Calculated properties

formula, space group, system, theory, remark, result
LuCu5, F-43m, "Fe substituting for Cu (16-fold site), 1 in 20", GGA-PBE, -, substitutional energy 1.12 eV
PbC₂O₄, P1̄, "N dopant on a C site (NC) (site 1 of 2), 1 of 8 replaced", DFT-LDA, -, substitutional energy 2.34 eV
CaSr, P4/mmm, "neutral Sr monovacancy (VSr), 32-site supercell", r²SCAN, -, DOS within ~0.4 eV of EF 1.194 states/eV per atom
Mo₂SeTe₃, P3m1, "neutral antisite Se on the Mo sublattice (SeMo) (next to 3 Se and 3 Te), 24-atom host supercell, chemical potentials taken from the elemental phases", DFT-LDA, doubtful: it includes the strain energy of another functional's geometry, E_f 3.91 eV
GeSi₃, C2, "(100) surface plane, 13.5 Å slab, dangling bonds saturated with H", r²SCAN, -, calculated lowest direct band-gap energy E_dir 0.189 eV
SeS₃, Im3̄m, -, DFT-LDA, -, DOS within ~0.4 eV of EF 0.467 states/eV per atom
MoTi, Cmmm, "(100) surface plane, t_film = 7.9 Å", PBE+rVV10L, -, vacuum work function 3.77 eV
rock-salt ZrN, Fm3̄m, "neutral interstitial H (Hᵢ), 32-site supercell", GGA-PBEsol, -, DOS within ~0.4 eV of EF 0.301 states/eV per atom